| crystal | space group | system | functional | result |
|---|---|---|---|---|
| CoGe | #189 | spin-orbit: if heavy | phonons alone in r2SCAN, at 300 K | phonon-limited resistivity at 300 K in r2SCAN, with any correction for spin-orbit coupling 6.45 μΩ cm; mean free path of electrons at 300 K in r2SCAN, with any correction for spin-orbit coupling 18.3 nm |
| AcCd2Ga2 | I4/mmm | spin-orbit: if heavy | the Boltzmann equation for a metal (on r2SCAN's electron-phonon coupling, with PBEsol's spin-orbit correction) | phonon-limited resistivity at 300 K in r2SCAN, with any correction for spin-orbit coupling 15.36 μΩ cm; phonon-limited resistivity at 300 K along the best direction in r2SCAN, with any correction for spin-orbit coupling 14.13 μΩ cm; ratio of the highest to the lowest resistivity by direction in r2SCAN, with any correction for spin-orbit coupling 1.31; mean free path of electrons at 300 K in r2SCAN, with any correction for spin-orbit coupling 15.0 nm; Drude lifetime of the electrons at 300 K 15.5 fs; resistivity at 300 K of a square wire 8 nm wide in r2SCAN, with any correction for spin-orbit coupling 39.8 μΩ cm |
| Zr5Si4O2S4 | I4mm | spin-orbit: if heavy | phonons alone in r2SCAN, at 300 K | phonon-limited resistivity at 300 K in r2SCAN, with any correction for spin-orbit coupling 39.54 μΩ cm; mean free path of electrons at 300 K in r2SCAN, with any correction for spin-orbit coupling 11.8 nm |
| Zr4C3 | #15 | spin-orbit: if heavy | phonons alone in r2SCAN, at 300 K | phonon-limited resistivity at 300 K in r2SCAN, with any correction for spin-orbit coupling 23.76 μΩ cm; mean free path of electrons at 300 K in r2SCAN, with any correction for spin-orbit coupling 11.0 nm |